Task: estimate the DFT (LDA) result for the Pb_Ta defect (site 2 of 2) in 6R-S2Ta (1 in 8).
Answer: electronic density of states near the Fermi level (within about 0.4 eV) 0.450 states/eV per atom

Q: What does DFT (LDA) give for the O_N defect in N2TeU2 (I4/mmm, tetragonal) (1 in 10)?
A: The electronic density of states near the Fermi level (within about 0.4 eV) is 1.849 states/eV per atom, the spin polarisation in the vicinity of the Fermi level is 81.63 %, the net spin magnetic moment per cell is 20.87 μB and the largest atomic spin magnetic moment is 1.558 μB.

Q: What does DFT-r2SCAN give for Hg substituting for In in RhCu2In (P4/mmm) (1 in 8)?
A: The electronic density of states near the Fermi level (within about 0.4 eV) is 0.280 states/eV per atom.

Task: estimate the DFT-PBEsol result for the Ag_Pt defect (11-fold site) in MnPPt5 (P4/mmm, tetragonal) (1 in 20).
Answer: electronic density of states near the Fermi level (within about 0.4 eV) 0.402 states/eV per atom, spin polarisation in the vicinity of the Fermi level 35.43 % and largest atomic spin magnetic moment 3.973 μB